| Compound | System | Method | Strongest attractive force pulling the oxygen atom back towards the surface [eV/Å] | Outward normal displacement of O at peak force [Å] | Polar ejection angle θ as the O clears the surface [deg] | in-plane kinetic energy of O on leaving the surface [eV] | Total kinetic energy of the slab atoms at the moment the O comes clear [eV] | Largest slab-atom displacement at the moment the ejected O comes clear [Å] |
|---|---|---|---|---|---|---|---|---|
| rearranged bare m-HfO2 (001) | recoil ejection of O from the surface, O sitting 2.13 Å below the top atom, 4-fold coordinated to substrate Hf, one run after a 13.89 eV kick straight out along the normal, lateral cell area 1.06 nm², 0 K | r²SCAN molecular dynamics | 4.90 | 2.05 | 25 | 0.16 | 1.63 | 0.40 |